DFT-r2SCAN run on ordered Mg2Hf0.5Ti0.5S4 [#17] finished: D_calc = 3.310 g/cc, mean nearest-neighbour (NN) spacing = 2.442 angstrom, length of lattice vector a = 7.465 angstrom, length of lattice vector b = 7.469 angstrom, c-axis lattice parameter = 10.44 angstrom, average distance from the S site to its 4 nearest neighbors = 2.518 angstrom
DFT-r2SCAN run on LiV2O4 [Imma] finished: largest atomic spin magnetic moment = 1.460 μ_B
DFT-PBE run on GdGaO3 [R3c] (remark: without LO-TO splitting) finished: maximum zone-center phonon frequency (no LO-TO splitting) = 647 cm⁻¹
PET-OMat-S+D3(BJ) (machine-learned potential) run on ordered Mg0.75Zn0.25Te [#215], biaxial ε_∥ = +1%, (111) plane finished: energy difference ΔE with respect to the unstrained lattice = 1.386 meV/atom, average in-plane normal stress (+ tensile, − compressive) = 0.679 GPa
DFT-PBEsol run on intermetallic FePtNi2 [#10] finished: magnetic moment per atom = 1.16 μB/atom
DFT-PBEsol run on Cu2InScO4 (copper indium scandium oxide) [#10] finished: lowest q = 0 optical phonon frequency ν_opt (minus sign if imaginary) = 39.65 cm⁻¹, direction-averaged optical dielectric constant = 5.727, mean long-wavelength refractive index = 2.393
MACE-MPA-0 (machine-learned potential) run on WTaS3Se [P3m1] (remark: doubtful: it includes the strain energy of another functional's geometry) finished: heat of formation = -0.83 eV per atom
GFN1-xTB (tight binding) run on ordered W0.5Mo0.5S0.5Se1.5 [#156] finished: V/N = 18.8 Å^3/atom
MACE-MPA-0 (machine-learned potential) run on GeSiO4 [C2], +1.6% biaxial strain in the (001) plane finished: energy difference ΔE with respect to the unstrained lattice = 1.728 meV/atom, average in-plane normal stress (+ tensile, − compressive) = 1.029 GPa
DFT-PBEsol run on ordered W0.6Mo0.4 [#69], biaxial ε_∥ = -2%, (001) plane finished: length of lattice vector a = 3.082 angstrom, length of lattice vector b = 4.363 angstrom, c-axis lattice parameter = 22.64 angstrom, D_calc = 16.21 g/cc, mean nearest-neighbour (NN) spacing = 2.671 angstrom, shortest center-to-vertex distance in the Mo coordination polyhedron = 2.671 angstrom
DFT-PBE run on hcp platinum, (0001) in-plane biaxial strain of +4.5%, no out-of-plane cell relaxation finished: DOS near E_F (about ±0.2 eV) = 2.508 states/eV per atom, average Fermi velocity = 2.750 10⁵ m/s, energy difference ΔE with respect to the unstrained lattice = 97.26 meV/atom, average in-plane normal stress (+ tensile, − compressive) = 18.12 GPa
TPSS run on cuprite (red copper oxide), at 2 GPa finished: computed electronic band gap = 0.57 eV [experimental value: Cu2O (Pn-3m) at ambient pressure: band gap 2.1 eV (direct)]